According to PBEsol, the band of the O-H stretch of hydrogen-bonded OH bonded to Si (one mode per cell) at the reacting site after the step O-H* + SiMe3Cl → O-SiMe2Cl* + CH4 on amorphous SiO$_2$ surface with 4.1 OH groups per nm² (A$_{cell}$ = 1.5 nm²) (remark: one small patch, and a learned potential made the glass; the product may have lower forms) has an average length of the stretching bonds of 0.989 Å. According to PW6B95-D3(BJ)//ωB97X-D3(BJ), an intermediate of the gas-phase ligand exchange Rh(EtCp)(chd) + AlH3 → RhH(chd) + AlH2(EtCp) (singlet, with both the old and the new bonds; chd: 1,3-cyclohexadiene) (remark: not checked against measurements) has a ΔH_298 with respect to the isolated reactants of -75.1 kJ/mol.